Within r2SCAN+rVV10, the band of the symmetric Si-C stretch of CH3 bonded to Si (mixed with the symmetric Si-O stretch of O bonded to two Si; motion of the slab's own bonds; one mode per cell) at the reacting site after the step O-H* + SiMe3(OEt) → O-SiMe3* + EtOH on SiO₂ (amorphous, surface OH: 4.1 nm⁻²) (1.5 nm² per periodic cell) (remark: not checked against measurements; one small patch, and a learned potential made the glass; the product may have lower forms; less sure, as it couples to atoms that were held) is found to have an infrared intensity (per cell, field normal to the surface) of 7.6 km/mol.
Mo(NH₃)I₂* → Mo(NH₂)I₂* + H* on the Mo/N-terminated β-Mo₂N(001) surface was studied in optB88-vdW//rev-vdW-DF2 (remark: the same calculation in rev-vdW-DF2 missed its lab check; the barrier may be too low, as DFT didn't follow the whole path), where its activation barrier from the adsorbed reactant equals 1.10 eV.
ZrO₂ with the monoclinic P21/c structure, Ga acceptors on 6.25% of the cation sublattice, O-site vacancies (1.56%) providing charge compensation (ε_xx = ε_yy = -1% referred to the polar phase's (001) plane, this phase's own lowest-energy orientation, one SQS realization, Zr₃₀Ga₂O₆₃) was studied in HSE06 on r2SCAN+rVV10 geometries (remark: not checked against measurements), where its energy relative to the polar Pca21 film equals -43.8 meV per formula unit.
Within r2SCAN molecular dynamics, one impact of a neutral 25 eV F atom on freestanding graphene (impacting along the normal, in-plane distances 1.10 Å and 1.11 Å from two uppermost C atoms, at 0 K) (remark: not checked against measurements; one trajectory, not a mean) is found to have a number of the slab's bonds left broken of 0.00.
the reaction NiCp2(g) + 10 O2(g) → Ni(s) + 10 CO2(g) + 5 H2(g) was studied in CCSD(T) with measured sublimation enthalpies, where its reaction enthalpy at 298 K equals -43.36 eV.
The reaction Ge-Se + HBr → Ge-Br + H-Se of one molecule with one Ge-Se bond in GeSe₂ in non-crystalline form (for cleavage of one 2.39 Å bond selected for a low transition-state energy, where the attacked Ge has 4 Se neighbors and the departing Se has 2 Ge neighbors, with an Ge–Se–Ge angle of 103°) was studied in PBE0-D3(BJ) on r2SCAN+rVV10 geometries (remark: barely checked against measurements; a learned potential made the glass; probably about 0.2 eV too low, to judge by coupled cluster on molecules; the highest of 3 saddles; a higher saddle may lie on the way; counted from a lower form of the glass), where its transition-state energy (relative to the free gas and the empty glass) equals 0.21 eV.
the elementary step Si₃H₈(ads) → SiH₃SiHSiH₃(ads) + H(ads) on NiSi(111) terminated by both Ni and Si, at a 1-dimethylamino-2-propoxide precoverage of 1.9 nm⁻² (1.54 nm² cell, dmap: 1-dimethylamino-2-propoxide) was studied in r2SCAN+rVV10//rev-vdW-DF2 (remark: the same calculation in rev-vdW-DF2 missed its lab check on clean surfaces' barriers; the layer rearranges into a lower form than its reference; the layer has a lower arrangement that the search missed), where its reverse activation barrier from the separately adsorbed products equals 1.58 eV.
The etch step *Ru + *Br → RuBr(g) (the Ru is an adatom, and takes Br from the terrace) on RuAl(110) with 1.0 bromine atoms per square nanometre on the terrace (1.00 nm² slab cell) was studied in r2SCAN+rVV10 (remark: r2SCAN+rVV10's magnetism here may be an artefact), where its zero-point correction to the activation barrier equals 0.00 eV.
Si–As bond rupture of SiF₃–AsH₂, a Si:As cluster model, by water-solvated HF₂⁻ (3 added explicit waters, c(etchant) = 1 mol/L, along the associative path) was studied in PBE0-D3(BJ)/SMD//B3LYP-D4 (remark: this method missed its lab check; the change with temperature is unreliable; rough, as its top isn't a saddle), where its log10 of the Eyring rate per bond in s⁻¹ (80 °C, 1 mol/L of etchant) equals 6.4.
Within r2SCAN+rVV10, the short-circuited TaN(111)/Pca2_1-Hf₀.₅Zr₀.₅O₂(001)/TaN(111) heterostructure with each electrode terminated by its Ta plane (8 cation planes thick, ordered alloy, rock-salt TaN strained to fit the film, abrupt single-domain model, polarization counted from cubic fluorite, with 1/2 O removed and 1/2 F added for each outermost cation at its top interface, polarized away from the top interface) (remark: not checked against measurements) is found to have an out-of-plane zero-field polarization of the structure in the film's middle (counted from cubic fluorite) of 59.3 μC/cm², an electric displacement field in the film's middle of 60.7 μC/cm², an out-of-plane strain in the film's middle (relative to the bulk at the same in-plane lattice) of -0.3 % and a mean out-of-plane polar cation-anion offset in the bulk of 0.29 Å.
Within PBE0-D3(BJ)//ωB97X-D3(BJ), a gas-phase ligand-exchange intermediate (reactants BBr₃ + AlI₃, products BBr₂I + AlBrI₂) (2S+1 = 1, both reactant-side and product-side bonds present) (remark: not checked against measurements) is found to have an enthalpy at 298 K relative to the separated reactants of -32.6 kJ/mol.
The etch step (*N)2(*NH)SiCl + HF(g) → (*N)(*NH)SiClF + *NH (HF breaking the Si-N back bond (to *N)) on β-Si₃N₄(0001) slab covered with 6.0 Cl/nm² and 6.0 NH/nm² (A_cell = 1.50 nm²) was studied in rev-vdW-DF2//r2SCAN+rVV10 (remark: r2SCAN+rVV10 missed its lab check on barriers; a higher saddle may lie on the way), where its activation barrier (from the adsorbed state) equals 1.55 eV, its transition-state energy (relative to the separated reactants) equals 1.40 eV and its reverse barrier equals 1.27 eV.
Within r2SCAN+rVV10, a gain peak (mostly the antisymmetric N-C stretch of CH3 bonded to N; the higher in wavenumber of 2 such) in the infrared difference spectrum (after less before, reacting groups only, field normal to the surface, 20 cm-1 line width) of the step Hf(NMe2)4 → Hf(NMe2)3* + NMe2* on pristine Ge(100) in the p(2×2) asymmetric-dimer structure (1.3 nm² per periodic cell) (remark: the product may have lower forms) is found to have a harmonic wavenumber of 1163 cm-1.
An O atom (bonded to 3 In and 1 Zn; 3.10 Å from the defect) at interstitial H (charge -1; as a hydroxyl; nearest metals Zn at 2.6 Å, In at 2.6 Å, In at 2.7 Å, In at 2.8 Å and In at 2.8 Å) in amorphous ternary oxide containing indium and zinc in a mole ratio of 5 to 1 was studied in HSE06 on r2SCAN geometries (remark: such values missed their lab check; a learned potential made the glass; it may ionize in a larger cell; metals trap two of the electrons, and in HSE06 such forms are almost never as stable as charge +1; includes a lasting rearrangement of the glass), where its quadrupole coupling C_Q of ¹⁷O equals 3.03 MHz.
a single Cu adatom on the Al(111) surface alloy with 25 at.% Ga in the outermost layer was studied in transition-state theory on PBEsol with r2SCAN+rVV10's prefactor (remark: not checked against measurements; the adatom is metastable, as it's lower once it enters or rearranges the surface; the added element's arrangement is assumed; the prefactor is assumed, and may be tenfold off), where its rate per path of exchange with a surface atom (25 °C) equals 7.5e+09 s⁻¹, its rate per path of exchange with a surface atom (100 °C) equals 2.5e+10 s⁻¹ and its rate per path of exchange with a surface atom (250 °C) equals 9.6e+10 s⁻¹.
a •N≡Si2Al dangling bond with an added H, near the interface of Si₃N₄ on polar-face Al₀.₂₅Ga₀.₇₅N (a-Si₃N₄, 1.1 Å from interface 1 on metal-polar Al₀.₂₅Ga₀.₇₅N(0001)) was studied in HSE (remark: one site in one model; the carrier is trapped on other atoms nearby; a lower structure may be missing; not checked against measurements), where its binding energy (positive if bound) relative to interstitial H 5.7 Å into the amorphous Si3N4 (Fermi level at the VBM of Al0.25Ga0.75N) equals 0.00 eV.
Within r2SCAN+rVV10, the band of the antisymmetric N-C stretch of CH3 bonded to N (mixed with the rock of CH3 bonded to N; the lower in wavenumber of 2 such; 3 modes per cell) at the reacting site after the step Hf(NMe2)4 → Hf(NMe2)3* + NMe2* on clean (111) surface of iridium (1.0 nm² per periodic cell) (remark: not checked against measurements; the product may have lower forms) is found to have an infrared intensity (per cell, field normal to the surface) of 0.2 km/mol.
The recoil ejection of Br from the surface of (110) surface of copper, initially bare, with 8.4 bromine atoms added per square nanometer (0.72 nm² slab at 0 K, Br launched at 3.157 eV along the outward normal from 0.16 Å below the top atom, 5 bonds to substrate Cu, single run) was studied in r2SCAN molecular dynamics (remark: may be off, as the trajectory didn't conserve energy well), where its gain in potential energy (at 221.01 fs) equals 2.51 eV.
gaseous TaH2Cl3 (name: trichlorodihydridotantalum) was studied in G0W0@ωB97X-D3(BJ)//ωB97X-D3(BJ) (remark: not checked against measurements), where its binding energy of occupied level 1 (counted from the highest, with levels of like energy grouped) equals 10.9 eV, its binding energy of occupied level 2 (counted from the highest, with levels of like energy grouped) equals 12.1 eV, its binding energy of occupied level 3 (counted from the highest, with levels of like energy grouped) equals 13.0 eV, its binding energy of occupied level 4 (counted from the highest, with levels of like energy grouped) equals 13.0 eV, its binding energy of occupied level 5 (counted from the highest, with levels of like energy grouped) equals 13.3 eV and its binding energy of occupied level 6 (counted from the highest, with levels of like energy grouped) equals 13.7 eV.
Within RPBE, GeTe [R3m] (polar rhombohedral structure, shear on the (0001) plane along [1̄21̄0], other stress components relaxed) (remark: the same calculation in r2SCAN missed its lab check; the functionals may not fail in the same way; the crystal gives way abruptly) is found to have an ideal shear strength (first peak of the true stress) of 0.65 GPa.
La_Al-C_Al in α-Al₂O₃ [R3̄c] (charge +1, atom: Al with 6 O at 1.79 to 2.25 Å, 3.1 Å from the defect) was studied in PBEsol ΔSCF on r2SCAN geometries (remark: such values missed their lab check, which had only other elements), where its core-level Al 2p binding-energy shift (relative to the perfect crystal) equals 0.62 eV.
titanium substituting for gallium together with added hydrogen near the amorphous HfO₂/amorphous InGaZnO₄ interface (within non-crystalline InGaZnO₄, 2.9 Å from interface no. 1) was studied in r²SCAN (remark: one site in one model; not checked against measurements), where its binding energy (positive if bound) relative to interstitial H 5.8 Å into the amorphous InGaZnO4 (Fermi level at the VBM of amorphous InGaZnO4) equals -0.64 eV, its binding energy (positive if bound) relative to interstitial H 5.8 Å into the amorphous InGaZnO4 (Fermi level at mid-gap of amorphous InGaZnO4) equals -0.64 eV and its binding energy (positive if bound) relative to interstitial H 5.8 Å into the amorphous InGaZnO4 (Fermi level at the CBM of amorphous InGaZnO4) equals -0.64 eV.
An O atom (bonded to 3 In and 1 Ga; 3.76 Å from the defect) at an O vacancy (charge +2; the missing O was bonded to 1 In and 2 Ga; nearest metals In at 2.1 Å, Ga at 2.2 Å, Ga at 2.4 Å, Ga at 3.0 Å and Ga at 3.7 Å) in amorphous ternary oxide containing indium and gallium in a mole ratio of 1 to 2 was studied in LAK on r2SCAN geometries (remark: such values missed their lab check; a learned potential made the glass; includes a lasting rearrangement of the glass), where its quadrupole coupling C_Q of ¹⁷O equals 1.93 MHz.
Within transition-state theory with Eckart tunneling on PBE0-D3(BJ)//ωB97X-D3(BJ), the protolytic elimination of HF from Rh(OH)₂F₄ + H₂O to form Rh(OH)₃F₃ in the gas phase (remark: the same calculation in ωB97M-V missed its lab check on rates) is found to have a log10 of the rate constant in cm³ molecule⁻¹ s⁻¹ (100 °C, high-pressure limit) of -21.4, a log10 of the rate constant in cm³ molecule⁻¹ s⁻¹ (200 °C, high-pressure limit) of -19.7, a log10 of the rate constant in cm³ molecule⁻¹ s⁻¹ (300 °C, high-pressure limit) of -18.5 and a log10 of the rate constant in cm³ molecule⁻¹ s⁻¹ (400 °C, high-pressure limit) of -17.6.
Within LAK on r2SCAN geometries, an O atom (bonded to 2 Ga and 1 Zn; 3.25 Å from the defect) at interstitial H (charge -1; as a hydroxyl; nearest metals Ga at 2.3 Å, Ga at 2.5 Å, Ga at 2.6 Å, Zn at 2.7 Å and Ga at 2.9 Å) in amorphous ternary oxide containing gallium and zinc in a mole ratio of 5 to 1 (remark: such values missed their lab check; a learned potential made the glass; metals trap two of the electrons; the sign means little, as η is near 1) is found to have a quadrupole coupling C_Q of ¹⁷O of 3.97 MHz.
Within HSE, the Zr_Al defect in InAl₃P₄ [P4̄3m] (chemically ordered alloy) (remark: this method missed its lab check on levels) is found to have an emission width at 300 K (hole capture at charge 0) of 0.23 eV.
Within r2SCAN on r2SCAN+rVV10 geometries, a C atom (in C4H10AlO; bonded to 3 H and C; one of 2 alike) of the adsorbed product of the step O-H* + AlMe2(OiPr) → O-AlMe(OiPr)* + CH4 on hydroxylated monoclinic HfO2(-111), with 2.3 terminal OH, 2.3 bridging OH and 2.3 H2O per nm² (coverage 0.76 per nm²) (remark: the product may have lower forms) is found to have a Bader charge of C (ground state) of 0.00 e, a Bader charge of C (with the core hole, counting its charge) of -1.10 e, an adsorbate's gain of Bader electrons with the core hole (which overstates the charge transfer) of 0.10 and a range of the initial-state C 1s shifts over the like atoms (highest less lowest) of 0.12 eV.
the reaction CoCp(CO)2* → Co(CO)2* + (Cp)* on Si-terminated CoSi2(111) precovered with 8.1 H per nm² (slab cell with a surface area of 1.49 nm²) was studied in harmonic transition-state theory on RPBE//rev-vdW-DF2 (remark: the layer has a lower arrangement that the search missed; DFT didn't follow the whole path; may be too fast, as any rise to the separated fragments isn't counted; the reactant is unbound in this method, so this means little), where its log10 of the forward rate constant in s⁻¹ (200 °C) equals 4.9, its log10 of the forward rate constant in s⁻¹ (300 °C) equals 6.3 and its log10 of the forward rate constant in s⁻¹ (400 °C) equals 7.3.
An In atom (bonded to 6 O at 2.07 to 2.46 Å) in amorphous ternary oxide containing indium and zinc in a mole ratio of 2 to 1 (undefected host, quenched structure no. 7) was studied in r²SCAN (remark: such values missed their lab check, which had only other elements; a learned potential made the glass; the sign means little, as η is near 1), where its quadrupole coupling C_Q of ¹¹⁵In equals 299 MHz and its field-gradient asymmetry η equals 0.99.
Within r²SCAN, diffusion of the B_Ga-Vac_Ga complex in zincblende GaSb (path: the lowest for long-range travel, charge -3) (remark: not checked against measurements) is found to have a lowest principal value of the saddle's elastic dipole less the ground state's orientation average (positive if it expands the crystal) of -6.3 eV, a middle principal value of the saddle's elastic dipole less the ground state's orientation average (positive if it expands the crystal) of 2.8 eV and a highest principal value of the saddle's elastic dipole less the ground state's orientation average (positive if it expands the crystal) of 4.6 eV.
gaseous Ti(OMe)3(SMe) (name: (methanethiolato)trimethoxotitanium) was studied in binary-encounter-Bethe (BEB) theory on G0W0 levels//ωB97X-D3(BJ) (remark: not checked against measurements), where its electron-impact ionization rate coefficient (Maxwellian electrons, kT = 2 eV) equals 8.6e-16 m³/s, its electron-impact ionization rate coefficient (Maxwellian electrons, kT = 3 eV) equals 6.2e-15 m³/s, its electron-impact ionization rate coefficient (Maxwellian electrons, kT = 5 eV) equals 3.7e-14 m³/s and its electron-impact ionization rate coefficient (Maxwellian electrons, kT = 10 eV) equals 1.8e-13 m³/s.
a bilayer of GaSe-type GaInS2 (S-In-Ga-S from the bottom) on SnSe2 sliding from AbC AbbA to AbC BccB stacking (stacking notation starts at the bottom, capitals mark anions, common in-plane lattice imposed on the layers) was studied in r2SCAN+rVV10 (remark: not checked against measurements; the shear stress is rough), where its peak interlayer shear stress (out of AbC AbbA stacking) equals 280 MPa.